Simulation summary

## Li4OI2 (I4/mmm)
MS-PBEl results
remark: doubtful: it relaxed to a cell whose proportions differ from the given one's by over 8%
mean electron mass: 0.39 electron masses